According to r2SCAN meta-GGA, the (10-10) surface of Hf2AlC MAX phase (P63/mmc) has a workfunction of 3.86 eV.
According to r²SCAN+rVV10, a Sb3O2F5(010) slab (P2/c) has a semilocal EA of 2.75 eV and an ionization potential (semilocal DFT) of 6.88 eV.
According to r2SCAN meta-GGA, Nb2B3 (Cmcm) has an E_surf for the lowest-energy termination of the most easily formed face in the B-rich limit of 2.55 J/m² and a work function of the most stable termination of the lowest-energy surface in the B-rich limit of 4.30 eV.
According to HSE06 hybrid DFT, PbSrCl2F2 (P4mm) has a theoretical lowest direct bandgap of 5.30 eV, a theoretical band gap with SOC of 4.77 eV, a density of 5.49 g cm⁻³ and an energy relative to competing phases of 26 meV/atom.
According to r2SCAN meta-GGA, a GaNiNb4(110) slab (P4/mcc) (no spin) has a surface energy γ of 2.63 J/m².
At the r2SCAN meta-GGA level, a V_O^{0} center in MnTa2O6 (manganese(II) tantalate) (P42/mnm) shows a M_tot(with vacancy) − M_tot(pristine) of 0.00 Bohr magnetons.
At the r2SCAN meta-GGA level, AgCuZnSnTe4 (I-4) shows a density of 5.91 g cm⁻³, an energy relative to competing phases of 5 meV/atom and an E_coh of 2.85 eV atom⁻¹.
At the r²SCAN+rVV10 level, ZnCa2Si2O7 (P-421m) shows an energy separation to the next conduction band at the CBM of 1.71 eV, a closest approach in energy of the top valence band to the next lower band around the VBM of 0.00 eV, a hole effective mass in the lightest direction of 2.18 m0, a m_h* along the heaviest direction of 6.52 m0, an absolute VBM offset between spin channels of 0.00 eV and a VB1–VB2 splitting at the VBM of 0.20 eV.
At the r2SCAN meta-GGA level, WInO4 (Cmmm) shows a G-modulus of 90 GPa and a tensile modulus of 238 GPa.
At the learned potential, on a structure that it relaxed and DFT didn't level, a Cu4Ti3(110) slab (I4/mmm) (slab: large) shows a hydrogen adsorption energy predicted by a machine-learning interatomic potential on a structure optimised by the potential rather than by DFT of -0.74 eV.
At the r2SCAN meta-GGA level, CdAgSr2 (Amm2) shows a G-modulus of 11 GPa and a tensile modulus of 29 GPa.
According to r2SCAN meta-GGA, Pt4B3 (C2/c) has an average volume per atom of 12.6 Å3/atom.
At the r²SCAN+rVV10 level, In7TlTe4Se16 (I-4) shows a G-modulus of 18 GPa and a tensile modulus of 43 GPa.
At the r2SCAN meta-GGA level, CuPtBa2 (Amm2) shows a bulk elastic modulus of 30 GPa.
At the r2SCAN meta-GGA level, Co4Fe5 (I4/mmm) shows a G-modulus of 112 GPa and a tensile modulus of 282 GPa.
According to r2SCAN meta-GGA, a Pd3Sc5(103) slab (P4/mmm) has a surface energy γ of 1.37 J/m².